DFT results

ordered AlP$_{0.5}$Sb$_{0.375}$As$_{0.125}$ (R3m, no. 160) / DFT-PBEsol / electron effective mass: 0.33 electron masses
ordered MoSe$_{1.5}$Te$_{0.5}$ (Pmc2$_1$, no. 26) / GLLB-SC (remark: doubtful) / electron effective mass: 0.52 electron masses
boron arsenide (BAs) (P3m1, no. 156), free-standing 2D crystal, 4-layer stack / DFT (LDA) / electron effective mass: 0.30 electron masses
Zr$_2$PtSe$_2$S$_4$, free-standing 2D crystal / DFT-PBE / electron effective mass: 0.66 electron masses
ordered Al$_{1.25}$In$_{0.75}$O$_3$ (P1, no. 1) / DFT-PBEsol / electron effective mass: 0.30 electron masses
WMoS4 (Pmmn), sheet, 2 layers / DFT-PBE (remark: doubtful) / electron effective mass: 0.82 electron masses
ordered Mg$_{0.5}$Zn$_{0.5}$Te$_{0.875}$Se$_{0.125}$ (Pm, no. 6) / DFT-PBEsol / electron effective mass: 0.13 electron masses
InAlS3 (R32) / DFT-PBE / electron effective mass: 0.13 electron masses
PbSi$_2$N$_4$ (Pm, no. 6) / GFN1-xTB (tight binding) / electron effective mass: 1.01 electron masses
ScInO$_3$ (R32, no. 155) / DFT-PBEsol / electron effective mass: 0.34 electron masses
thenardite (Na2SO4) (Fddd) / DFT-PBE / electron effective mass: 0.53 electron masses
LaY$_2$H$_6$F$_3$ (R-3m, no. 166) / DFT-PBEsol (remark: doubtful) / electron effective mass: 0.33 electron masses
HfGeSi$_4$N$_8$ (I-4, no. 82) / DFT-PBE / electron effective mass: 0.51 electron masses
ordered Be$_5$Zn$_{0.5}$Cd$_{0.5}$O$_6$ (P1, no. 1) / r2SCAN+rVV10 / electron effective mass: 0.60 electron masses
SnBiSbTe4 (R3m) / r2SCAN+rVV10 / electron effective mass: 0.15 electron masses
ZrSiGeO$_6$ (P2, no. 3) / DFT-PBE / electron effective mass: 0.75 electron masses
ordered CdSe$_{0.1}$S$_{0.1}$Te$_{0.8}$ (Pm, no. 6) / DFT-PBEsol / electron effective mass: 0.05 electron masses
CuAgTi$_3$TeP$_6$O$_{24}$ (R3, no. 146) / DFT-PBEsol (remark: doubtful) / electron effective mass: 6.71 electron masses
ordered Al$_{0.5}$In$_{0.5}$P$_{0.5}$Sb$_{0.5}$ (Cm, no. 8) / mBJ / electron effective mass: 0.13 electron masses
MgCd$_4$HgS$_6$ (Cm, no. 8) / AM05 / electron effective mass: 0.14 electron masses
CdAlInTe$_4$ (I-4, no. 82) / PBEsol+D3(BJ) (remark: doubtful) / electron effective mass: 0.39 electron masses
TaReS$_4$ (Pm, no. 6) / optB86b-vdW / electron effective mass: 0.67 electron masses
ilmenite-type MgGeO3 (R-3) / PBE+D3 / electron effective mass: 0.36 electron masses
ordered Ba$_{1.5}$Ca$_{0.5}$ZnN$_2$ (Amm2, no. 38) / DFT (LDA) / electron effective mass: 1.16 electron masses